Calculated properties

Task: estimate the rSCAN result for MoN (space group P63/mmc) (+2% biaxial strain in the (0001) plane, other dimensions held) (remark: doubtful: it includes the strain energy of another functional's geometry).
Answer: strain energy Es 4.828 meV per atom